Calculated properties

Within BLYP, Tl3GaAlSb5 in #44 (ε_biax = -1.6% in the (010) plane) is found to have a mean density of states in a window of roughly ±0.2 eV centred on E_F of 0.058 states/eV per atom.

Hf2ZrS4Te2 in #164 was studied in rev-vdW-DF2, where its mean density of states in a window of roughly ±0.2 eV centred on E_F equals 0.261 states/eV per atom.

Y2IrPd3 in #166 (at a pressure of 12 GPa) was studied in HSE06, where its mean density of states in a window of roughly ±0.2 eV centred on E_F equals 0.605 states/eV per atom.

Within SCAN, purple plague (AuAl2) in Fm-3m (+3% shear strain between [001] and [110]) is found to have a mean density of states in a window of roughly ±0.2 eV centred on E_F of 0.292 states/eV per atom, an average Fermi velocity of 11.07 10⁵ m/s, a strain energy per atom of 2.793 meV atom⁻¹ and a shear stress component of 1.747 GPa.

Within r²SCAN, NpRh2Ge2 in #139 (ε_biax = +1.5% in the (110) plane) is found to have a mean density of states in a window of roughly ±0.2 eV centred on E_F of 0.542 states/eV per atom, a spin polarisation near the Fermi level of 20.81 % and a largest atomic spin magnetic moment of 3.927 Bohr magnetons.

Within r²SCAN, RuPt2AgAl4 in #47 is found to have a mean density of states in a window of roughly ±0.2 eV centred on E_F of 0.286 states/eV per atom.

Within LDA, CoIr2In3 in P-3m1 (on the lattice of CoNi2In3) is found to have a mean density of states in a window of roughly ±0.2 eV centred on E_F of 0.549 states/eV per atom, a spin polarisation near the Fermi level of 27.63 % and a largest atomic spin magnetic moment of 0.395 Bohr magnetons.

Ni3Ag in #25 was studied in HSEsol, where its mean density of states in a window of roughly ±0.2 eV centred on E_F equals 0.317 states/eV per atom, its spin polarisation near the Fermi level equals -31.42 % and its largest atomic spin magnetic moment equals 0.891 Bohr magnetons.

Cd5Cu in #65 (at a pressure of 4 GPa) was studied in MS-B86bl, where its mean density of states in a window of roughly ±0.2 eV centred on E_F equals 0.333 states/eV per atom.

TiMo in #12 was studied in HSEsol, where its mean density of states in a window of roughly ±0.2 eV centred on E_F equals 0.804 states/eV per atom.

CaAu4P2 in #166 was studied in SOGGA, where its mean density of states in a window of roughly ±0.2 eV centred on E_F equals 0.200 states/eV per atom.

CuO2 in P42/mnm was studied in r2SCAN+rVV10, where its mean density of states in a window of roughly ±0.2 eV centred on E_F equals 0.657 states/eV per atom.

PbNbO3 in Pm-3m was studied in r²SCAN, where its mean density of states in a window of roughly ±0.2 eV centred on E_F equals 0.395 states/eV per atom.

Within AM05, full-Heusler TiFe2Sn is found to have a mean density of states in a window of roughly ±0.2 eV centred on E_F of 0.279 states/eV per atom and an average Fermi velocity of 1.539 10⁵ m/s.

VMo2 in I4/mmm was studied in TPSS, where its mean density of states in a window of roughly ±0.2 eV centred on E_F equals 0.520 states/eV per atom and its average Fermi velocity equals 6.820 10⁵ m/s.

Ru3Ni in #25 (ε_biax = +1.5% in the (001) plane) was studied in vdW-DF-cx, where its mean density of states in a window of roughly ±0.2 eV centred on E_F equals 1.029 states/eV per atom and its average Fermi velocity equals 3.546 10⁵ m/s.

Within HSE06, ordered Sn0.5Ge0.5Si2C2 in #8 (at a pressure of 6 GPa) is found to have a mean density of states in a window of roughly ±0.2 eV centred on E_F of 0.058 states/eV per atom.

Within PBEsol, Lu2Mo2C3 in #12 (ε_biax = -1.5% in the (001) plane) is found to have a mean density of states in a window of roughly ±0.2 eV centred on E_F of 0.283 states/eV per atom, a strain energy per atom of 7.632 meV atom⁻¹ and a mean biaxial stress (tension positive) of -5.977 GPa.

Within HSE06, Mg2Ga2Sn3 in #2 is found to have a mean density of states in a window of roughly ±0.2 eV centred on E_F of 0.334 states/eV per atom.

niobium diphosphide in #191 was studied in HSE06, where its mean density of states in a window of roughly ±0.2 eV centred on E_F equals 0.527 states/eV per atom and its average Fermi velocity equals 7.995 10⁵ m/s.

Within HSE06, Pd2AgCu3 in #123 is found to have a mean density of states in a window of roughly ±0.2 eV centred on E_F of 0.166 states/eV per atom and a total energy with respect to the I4/mmm structure of 9.67 meV atom⁻¹.

Within PBEsol, MoCo2IrSi5 in Cm is found to have a mean density of states in a window of roughly ±0.2 eV centred on E_F of 0.339 states/eV per atom.

Within SOGGA, La3LuCo4Sn2 in #38 is found to have a mean density of states in a window of roughly ±0.2 eV centred on E_F of 0.903 states/eV per atom, a spin polarisation near the Fermi level of -10.52 % and a largest atomic spin magnetic moment of 0.554 Bohr magnetons.

Sr2ZrAu3Sb4 in #115 (using the Sr2ZrPd3Sb4 cell parameters) was studied in PBEsol, where its mean density of states in a window of roughly ±0.2 eV centred on E_F equals 0.484 states/eV per atom, its shear modulus (VRH average) equals 15.46 GPa, its modulus of elasticity (Hill average) equals 44.13 GPa, its second-order elastic constant C11 equals 105.0 GPa, its second-order elastic constant C12 equals 93.70 GPa and its second-order elastic constant C13 equals 97.55 GPa.